Computed values

| Compound | Symmetry | System | Method | E_vac − EF [eV] | observed |
|---|---|---|---|---|---|
| Hf3TaS3Se5 | - | Cl_S (site 3 of 3) in a sheet, 16.7% Cl | r²SCAN | 4.89 | - |
| Li3Ag | Fm-3m | (110) surface, 4.5 Å film | PBEsol | 3.15 | - |
| (001) MnP-type NiSi surface | #62 | 8.3 Å film | optB88-vdW | 4.64 | NiSi (Pnma): work function 4.82 eV |
| ZrSeTe | P3m1 | sheet, 1 layer | BLYP | 4.62 | - |